r2SCAN+rVV10 predicts that MoF6 adsorbed on a full inhibitor layer of acetylacetone (enol) (bound by Hacac → C5H7O2* + H*; 0.7 per nm²) on amorphous SiO2 with 4.1 OH/nm² (surface cell area 1.45 nm²) (remark: one patch of a glass that a learned potential made; the slab has a lower form) has a shortest distance from the molecule's F to the surface's H of 1.98 Å, a height of the precursor's Mo above the undisturbed layer's top heavy atom of -2.4 Å and a net Bader charge of the adsorbed molecule of -0.04 e.
HSE06 on r2SCAN geometries gives an In atom (bonded to 5 O; 3.33 Å from the defect) at interstitial H (charge -1; as a hydroxyl; nearest metals Zn at 2.4 Å, In at 2.5 Å, Zn at 2.5 Å, Zn at 2.9 Å and Ga at 3.1 Å) in low-density a-InGaZnO4 (ρ = 4.75 g/cm³) (remark: such values missed their lab check, which had only other elements; a learned potential made the glass; metals trap two of the electrons, and in HSE06 such forms are almost never as stable as charge +1) a quadrupole coupling C_Q of ¹¹⁵In of 230 MHz.
PBEsol on r2SCAN geometries gives S on Ru's site at the top of the slip by 1/3[-12-10] on (10-10) in Ru (space group P63/mmc) (remark: not checked against measurements; a lower structure may be missing) a segregation energy (on the site nearest the fault plane, negative if bound) of -0.905 eV and a segregation energy (on the lowest site near the fault, negative if bound) of -0.976 eV.
r2SCAN-D4//ωB97X-D3(BJ) gives the gas-phase dissociative electron attachment e⁻ + ZnEt(OMe) → Zn(OMe)⁻ + C2H5 (remark: not checked against measurements) a thermochemical threshold energy at 0 K of 1.12 eV.